Computed values

| crystal | space group | case | method | remark | result |
|---|---|---|---|---|---|
| La4Ti3O12 | R-3, No. 148 | substitutional hafnium on the titanium site (site 2 of 2), sublattice concentration 1/6 | r2SCAN+D3(BJ)-ATM | - | substitution energy -0.57 eV |
| RbK2ReO4 | I-4, No. 82 | - | DFT (PBEsol) | - | shear modulus (Hill average) 14.31 GPa; Young's modulus (Hill average) 37.37 GPa; elastic constant C11 79.17 GPa; elastic constant C12 26.68 GPa; elastic constant C13 23.33 GPa; elastic constant C33 27.85 GPa |
| SrCaMg5Ag | Pm, No. 6 | - | PET-OMat-S (machine-learned potential) | - | volume 27.2 Å³/atom |
| CdZnO2 | Pna21 | (010) surface, 10.3 Å film | DFT-LDA | doubtful: it includes the strain energy of another functional's geometry | surface energy 1.08 J/m2 |
| La6SiGe2Se3 | P-1, No. 2 | substitutional phosphorus on the germanium site, sublattice concentration 1/6 | DFT (PBEsol) | - | substitution energy -1.86 eV |
| LuAgSn | P31m, No. 157 | substitutional bismuth on the tin site (next to 3 Ag and 6 Lu), sublattice concentration 1/9 | BEEF-vdW | doubtful: it includes the strain energy of another functional's geometry | substitution energy 0.56 eV |
| SrPd4Si4 | - | (100)-oriented slab, slab thickness of about 8 Å, indexed in the ordered cell, Pd atoms nearest the surface replaced with Pt | DFT (r2SCAN) | - | density of states within about 0.2 eV of the Fermi level 0.308 states/eV per atom |
| Hf2WTiC4 | R3m, No. 160 | - | DFT (r2SCAN) | - | lattice constant a 3.177 Å; lattice constant c 31.04 Å; density 11.69 g/cm³; mean distance to the nearest neighbour 2.228 Å; shortest distance between two atoms 2.192 Å |